Si2BGe [C2/m, No. 12] was studied in HSE06, where its mean magnitude of the group velocity on the Fermi surface equals 9.704 10⁵ m/s.
intermetallic Cu3Ag [I4/mmm, No. 139] (on the lattice of Cu3In) was studied in AM05 (remark: doubtful), where its mean magnitude of the group velocity on the Fermi surface equals 11.08 10⁵ m/s.
the copper indium antimonide CuInSb [I4mm, No. 107] (on the lattice of AgInSb) was studied in rev-vdW-DF2 (remark: doubtful), where its mean magnitude of the group velocity on the Fermi surface equals 8.372 10⁵ m/s.
Within SOGGA, L21 FeCo2Ge is found to have a mean magnitude of the group velocity on the Fermi surface of 2.086 10⁵ m/s, a spin polarization around the Fermi energy of -68.75 % and a largest atomic spin magnetic moment of 2.757 Bohr magnetons.
Within SG4, the titanium silicide TiSi [P4/mmm, No. 123] (on the lattice of TiAl) is found to have a mean magnitude of the group velocity on the Fermi surface of 4.429 10⁵ m/s, an elastic stiffness constant C11 of 187.4 GPa, an elastic stiffness constant C12 of 9.43 GPa, an elastic stiffness constant C13 of 54.51 GPa, an elastic stiffness constant C33 of 167.0 GPa and an elastic stiffness constant C44 of 43.75 GPa.
Within LDA, intermetallic NiPd2Fe [P4/mmm, No. 123] (-1% biaxial strain in the (001) plane) (remark: doubtful) is found to have a mean magnitude of the group velocity on the Fermi surface of 2.689 10⁵ m/s.
Within r2SCAN, BaSrRhGe [R3m] (-3% biaxial strain in the (0001) plane, other dimensions held) (remark: doubtful) is found to have a mean magnitude of the group velocity on the Fermi surface of 2.666 10⁵ m/s.
BaZrPI [R3m] was studied in HSE06, where its mean magnitude of the group velocity on the Fermi surface equals 2.079 10⁵ m/s.
Within WC, L12 FePd3 [Pm-3m, No. 221] (at 2.5 GPa) (remark: doubtful) is found to have a mean magnitude of the group velocity on the Fermi surface of 3.035 10⁵ m/s.
L12 ZrAl3 [Pm-3m, No. 221] was studied in PBEsol (remark: doubtful), where its mean magnitude of the group velocity on the Fermi surface equals 7.108 10⁵ m/s.
Within LAK, intermetallic LiNbPt2 [P4/mmm, No. 123] (remark: doubtful) is found to have a mean magnitude of the group velocity on the Fermi surface of 5.653 10⁵ m/s.
L12 Pt3Ag (+1% uniaxial strain along [110]) was studied in vdW-DF3-opt2, where its mean magnitude of the group velocity on the Fermi surface equals 4.201 10⁵ m/s, its E(ε) − E(0) equals 0.794 meV/atom and its uniaxial normal stress (compression negative) equals 1.618 GPa.
L12 Ni3Fe (+4.5% biaxial strain in the (111) plane, other dimensions held) was studied in rMS-RPBEl (remark: doubtful), where its mean magnitude of the group velocity on the Fermi surface equals 3.396 10⁵ m/s.
L12 VPd3 (+1.5% uniaxial strain along [001]) was studied in LDA (remark: doubtful), where its mean magnitude of the group velocity on the Fermi surface equals 2.015 10⁵ m/s.
Ni3Mg [I4/mmm] (on the lattice of Pd3Mg) was studied in r2SCAN, where its mean magnitude of the group velocity on the Fermi surface equals 2.513 10⁵ m/s, its spin polarization around the Fermi energy equals -66.53 % and its largest atomic spin magnetic moment equals 0.830 Bohr magnetons.
CV2 [P-3m1, No. 164] (-1% biaxial strain in the (11-20) plane) was studied in SCAN, where its mean magnitude of the group velocity on the Fermi surface equals 2.400 10⁵ m/s.
SeTe [C2/m, No. 12] was studied in LDA (remark: doubtful), where its mean magnitude of the group velocity on the Fermi surface equals 7.090 10⁵ m/s.
Within r2SCAN, intermetallic Ni3Ga [Fm-3m, No. 225] is found to have a mean magnitude of the group velocity on the Fermi surface of 3.192 10⁵ m/s.
Within WC, intermetallic Pd2MnGa [Fm-3m, No. 225] (at 20 GPa) is found to have a mean magnitude of the group velocity on the Fermi surface of 6.689 10⁵ m/s and a largest atomic spin magnetic moment of 3.959 Bohr magnetons.
Within LDA, the titanium telluride TiTe3 [P4/mmm, No. 123] (remark: doubtful) is found to have a mean magnitude of the group velocity on the Fermi surface of 3.830 10⁵ m/s.
Within PBEsol, intermetallic Cu3Mg [Pm-3m, No. 221] (remark: doubtful) is found to have a mean magnitude of the group velocity on the Fermi surface of 10.34 10⁵ m/s.
intermetallic TiRh3 [Pm-3m, No. 221] (+3.6% biaxial strain in the (110) plane, other dimensions held) was studied in LDA, where its mean magnitude of the group velocity on the Fermi surface equals 3.584 10⁵ m/s.
Within WC, LiCu3 [Pm-3m] (on the lattice of AuCu3) (remark: doubtful) is found to have a mean magnitude of the group velocity on the Fermi surface of 8.007 10⁵ m/s.
intermetallic CeGa [Pm-3m, No. 221] was studied in PBEsol, where its mean magnitude of the group velocity on the Fermi surface equals 0.991 10⁵ m/s and its largest atomic spin magnetic moment equals 0.450 Bohr magnetons.